TASK run on O-vacancy defect near the Al₂O₃–In₀.₅Ga₀.₅As(001) (cation-terminated) interface, 0.8 Å into the amorphous Al2O3 from interface 2, the lower cation-terminated (001) face of In0.5Ga0.5As against Al2O3, at a site bonded to 1 Al + 1 Ga + 1 In (remark: one site in one model; shallow levels aren't counted; includes a wider rearrangement of the stack) finished: stable charge with the Fermi level at the VBM of In0.5Ga0.5As = 0.00 e, stable charge with the Fermi level at the CBM of In0.5Ga0.5As = -1 e